Simulation summary

LaPdGa2Si (space group I4mm) was studied in DFT (PBEsol), where its C33 equals 148.1 GPa, its C44 equals 59.26 GPa, its direction-averaged ωp equals 4.038 eV, its bare in-plane plasma frequency ωp,ab equals 4.034 eV, its c-axis unscreened plasma energy equals 4.046 eV and its ρ0λ averaged over transport directions equals 19.82 10⁻¹⁶ Ω m².
Within r²SCAN+D3(BJ), tetragonal Mg₄Cl₃FAt₄ (space group I4̄2m, no. 121) is found to have a min. optical phonon freq. at Γ (imag. as negative) of -107.5 cm⁻¹.
tetragonal AgMn₂TlTe₄ (space group I4̄2m, no. 121) was studied in hybrid DFT (HSE06), where its min. optical phonon freq. at Γ (imag. as negative) equals 38.12 cm⁻¹.
Within DFT (r2SCAN), tetragonal FeN (space group I4/mmm, no. 139) is found to have a DOS near EF (about ±0.4 eV) of 0.750 states/eV per atom and a largest local spin magnetic moment μ_spin of 3.223 Bohr magnetons.
orthorhombic NbHfB₂ (space group Amm2, no. 38) was studied in DFT (PBEsol), where its DOS near EF (about ±0.2 eV) equals 0.350 states/eV per atom, its Fermi velocity averaged over the Fermi surface equals 5.078 10⁵ m/s, its direction-averaged ωp equals 4.775 eV and its ρ0λ averaged over transport directions equals 12.20 10⁻¹⁶ Ω m².
hexagonal Pd₃Zn (space group P6̄m2, no. 187) (lattice fixed to that of Cu₃Zn) was studied in DFT (PBEsol), where its DOS near EF (about ±0.2 eV) equals 0.720 states/eV per atom, its Fermi velocity averaged over the Fermi surface equals 4.822 10⁵ m/s, its direction-averaged ωp equals 7.434 eV, its bare in-plane plasma frequency ωp,ab equals 7.896 eV, its c-axis unscreened plasma energy equals 6.411 eV and its ρ0λ averaged over transport directions equals 6.507 10⁻¹⁶ Ω m².
Within BEEF-vdW, W2CoCu (space group Pmm2) is found to have a volume per atom of 13.7 Å³/atom.
Within DFT (r2SCAN), orthorhombic GePtS₂Se₂ (space group Imm2, no. 44) (lattice fixed to that of SnPtS₂Se₂) is found to have an average nearest-neighbor distance ⟨dNN⟩ of 2.465 angstrom and an average nearest-neighbor distance at the 6-coordinate Ge site of 2.551 angstrom.
Within LDA+SOC, ScBrI2 (space group C2/m) is found to have a calculated band-gap energy of 0.98 eV.
Within DFT (r2SCAN), monoclinic Ba₂LaZrO₆ (space group C2/m, no. 12) (P = 4 GPa) is found to have a min. optical phonon freq. at Γ (imag. as negative) of 67.89 cm⁻¹.
Within hybrid DFT (HSE06), Sn5S2Se3 (space group R-3m) is found to have a volume per atom of 26.1 Å³/atom.
Within DFT (PBEsol), cubic Y₃ScS₄ (space group Pm3̄m, no. 221) is found to have a bulk modulus of 105 GPa.